DFT results

With phonons alone in PBEsol, at 300 K, we obtain for IrRa2H4 in No. 139 an electron λ_mfp(300 K) of 20.2 nm. Calculations on WSc3C4 in No. 139 with phonons alone in PBEsol, at 300 K yield an electron λ_mfp(300 K) of 7.8 nm. With phonons alone in PBEsol, at 300 K, we obtain for ZnY2H2 in No. 139 an electron λ_mfp(300 K) of 6.7 nm. With phonons alone in PBEsol, at 300 K, we obtain for tetragonal GeAs an electron λ_mfp(300 K) of 12.9 nm. With phonons alone in PBEsol, at 300 K, we obtain for Al2Pt2NiSr in No. 65 an electron λ_mfp(300 K) of 15.3 nm. With phonons alone in PBEsol, at 300 K, we obtain for Ru2ZrSi2 in No. 139 an electron λ_mfp(300 K) of 5.9 nm. Calculations on NiZr3 in No. 63 with phonons alone in PBEsol, at 300 K yield an electron λ_mfp(300 K) of 2.2 nm. Calculations on IrBaP in No. 198 with phonons alone in PBEsol, at 300 K yield an electron λ_mfp(300 K) of 6.4 nm. With phonons alone in PBEsol, at 300 K, we obtain for AlZnCuSc in No. 216 an electron λ_mfp(300 K) of 11.8 nm.